According to r2SCAN+D4, the (11-20) surface of Cd2Zn2S3Se (space group R3m) (8.0 Å film) has an electron affinity of 3.9 eV. At the r2SCAN+rVV10 level, the (0001) surface of IrCo2Al4 (space group R-3m) (19.4 Å film) shows a surface energy of 2.1 J/m2. At the HSE12 level, a neutral Fe-on-Mn antisite in MnFeCo2 (space group I-4m2) (32-atom cell) shows a density of states N(E) averaged over approximately E<sub>F</sub> ± 0.4 eV of 0.191 states/eV per atom, an electron spin polarization in an energy window around E<sub>F</sub> of -15.97 %, a total magnetic moment per cell of 81.76 Bohr magnetons and a largest local magnetic moment (spin contribution) of 3.858 Bohr magnetons. At the GW (G0W0 from HSE06) level, K<sub>2</sub>MnI<sub>2</sub>Cl<sub>4</sub> (space group I4/mmm) shows a calculated E<sub>gap</sub> of 1.6 eV.